Calculated properties

Compound & Case & Theory & Remark & Adsorption energy (negative if bound) [eV] \\
\hline
iPrOH adsorbed on α-cristobalite SiO2(101) with 4.9 Si-CH3 per nm² & associative (non-dissociative) adsorption at 0.61 nm⁻² & RPBE-D3//r2SCAN+rVV10 & not checked against measurements & -0.44 \\